First-principles data

bare MgO(100), F atom (bonded to Cl) of intact adsorbed ClF3, coverage 0.71 per nm²
functional: r2SCAN+rVV10
remark: at best metastable, as a reacted form is lower
bond length F-Cl: 1.76 Å
height above the adsorbate-free surface's top heavy atom: 3.9 Å